First-principles data

## LiTaIrAl (space group F-43m), +3% biaxial strain in the (001) plane
r2SCAN+D3(BJ) results
remark: without LO-TO splitting
highest zone-center phonon frequency: 458 cm⁻¹

## TiSi3C4 (space group P-4m2)
GFN1-xTB (tight binding) results
remark: without LO-TO splitting
highest zone-center phonon frequency: 767 cm⁻¹

## YZrCu2In2 (space group P-6m2)
DFT (PBEsol) results
remark: without LO-TO splitting
highest zone-center phonon frequency: 206 cm⁻¹

## BiAuF6 (space group Fm-3m)
DFT (PBEsol) results
remark: doubtful: a missing or small moment may come from starting with too little spin, or none; without LO-TO splitting
highest zone-center phonon frequency: 420 cm⁻¹

## Pd3Cu (space group Pmmm)
HSE06 hybrid DFT results
remark: without LO-TO splitting
highest zone-center phonon frequency: 217 cm⁻¹

## Mg2NbPd3 (space group P4/mmm), -1% biaxial strain in the (100) plane
DFT (PBEsol) results
remark: without LO-TO splitting
highest zone-center phonon frequency: 302 cm⁻¹

## Cd3Mg3S2Se4 (space group P3m1)
DFT (PBEsol) results
remark: without LO-TO splitting
highest zone-center phonon frequency: 362 cm⁻¹

## K5AuO2S (space group P4/mmm)
r2SCAN meta-GGA results
remark: without LO-TO splitting
highest zone-center phonon frequency: 612 cm⁻¹